Computed values

Na₂O₂·8H₂O (space group C2/c), (100)-oriented surface, outermost layer H, subsurface O, from the bulk band edges; hybrid DFT (HSE06); electron affinity -0.10 eV
Np(P2S6)2 (space group I41/a), (100) surface, ending in PS over S; DFT (r2SCAN); tensile surface stress averaged over directions 0.1 N/m
Ba₂OTe (space group P4/nmm), N_Te defect; hybrid DFT (HSE06); transition level above valence band (+1/0) 1.15 eV; transition level below conduction band (+1/0) 1.45 eV; transition level above valence band (0/-1) 2.02 eV; transition level below conduction band (0/-1) 0.59 eV
Al₅C₃N (space group P6₃mc), (101̄0)-oriented surface, outermost layer Al₃CN, subsurface Al₄C₄; DFT (r2SCAN); surface energy 1.64 J/m²
Ba₂CaIn₂P₄ (space group C2/m), (100)-oriented surface, outermost layer P, subsurface In, from the bulk band edges; hybrid DFT (HSE06); electron affinity 3.89 eV
LaY₃O₆ (space group C2), (001)-oriented surface, outermost layer YO₂, subsurface YO, from the bulk band edges; hybrid DFT (HSE06); ionization potential 5.62 eV
β-Si₃N₄, Vac_N–O_N pair; DFT (r2SCAN) (remark: O_N–v_N(-2) has rearranged away from the named sites); transition level above valence band (-1/-2) 3.63 eV
Y4Ga2O9 (space group P21/c), Ga on Y's site, site 4e at 0.27 0.1 0.8, in the growth that favours it most; r2SCAN with HSE06 band edges (remark: further charges may be stable); formation energy with Fermi level in mid gap 1.29 eV
C15 NbCo₂ (space group Fd3̄m), (111)-oriented surface, outermost layer Nb, subsurface Co; DFT (r2SCAN); work function 4.13 eV
wurtzite MgTe (space group P6₃mc), O_Te defect; r2SCAN+rVV10 with HSE06 band edges; transition level above valence band (+1/0) 0.14 eV; transition level below conduction band (+1/0) 3.24 eV; transition level above valence band (0/-1) 2.99 eV; transition level below conduction band (0/-1) 0.38 eV
SrSnS₃ (space group Pnma), Al_Sn defect; r2SCAN with HSE06 band edges; transition level above valence band (0/-1) 0.45 eV; transition level below conduction band (0/-1) 1.16 eV
orthorhombic Sc₂Mo₃O₁₂, Scᵢ defect, Δμ at the growth limit of lowest defect ΔH_f; r2SCAN with HSE06 band edges (remark: further charges may be stable); formation energy with Fermi level in mid gap 0.09 eV
Ba₂NH (space group R3̄m), K_Ba defect; hybrid DFT (HSE06); transition level above valence band (+3/+2) 0.47 eV; transition level below conduction band (+3/+2) 1.51 eV; transition level above valence band (+2/-1) 1.11 eV; transition level below conduction band (+2/-1) 0.87 eV
double perovskite Ca₃TeO₆, N_O defect, reduced coordinates (0.17, 0.18, 0.45), position 4e; hybrid DFT (HSE06); transition level above valence band (+1/0) 1.39 eV; transition level below conduction band (+1/0) 4.07 eV; transition level above valence band (0/-1) 2.50 eV; transition level below conduction band (0/-1) 2.95 eV
Ag₂HgSiS₄ (space group I4̄2m), (110)-oriented surface, outermost layer half a layer of Ag, subsurface S, from the bulk band edges; hybrid DFT (HSE06); ionization potential 6.80 eV
Ti₃ZnC (space group Pm3̄m), (111)-oriented surface, outermost layer Ti₃Zn, subsurface C and, on the other side, outermost layer C, subsurface Ti₃Zn; DFT (r2SCAN); mean surface energy 2.77 J/m²; mean tensile surface stress averaged over directions 1.6 N/m